BeThGe in P63/mmc
functional: r2SCAN
phonon-limited resistivity at 300 K along the best direction in r2SCAN: 12.51 μΩ cm
ratio of the highest to the lowest resistivity by direction in r2SCAN: 1.31
phonon-limited resistivity at 77 K by Ziman's formula in r2SCAN: 1.80 μΩ cm
rise of the phonon-limited resistivity with temperature at 300 K in r2SCAN: 0.391 % per K
Drude lifetime of the electrons at 300 K in r2SCAN: 36.4 fs
plasma energy in r2SCAN: 3.15 eV

Bi2Ca4Te3Br2 in R-3m
functional: optB86b-vdW
calculated band gap: 0.64 eV

ScCO3F in Pmma
functional: an optimally tuned hybrid
calculated band gap: 7.85 eV

PtBaC3 in P6/mmm
functional: r2SCAN
volume: 16.3 Å³/atom

Rb2Ti2O5 in C2/m
functional: HSE06
calculated least direct gap: 5.41 eV

Ag3O in R-3c
functional: r2SCAN
formation energy: 0.02 eV/atom

TlReO4 in I41/a
functional: r2SCAN
magnetic moment: 0.00 μB/atom

AlGe2Br4F3 in P-6m2
functional: rev-vdW-DF2
volume: 23.9 Å³/atom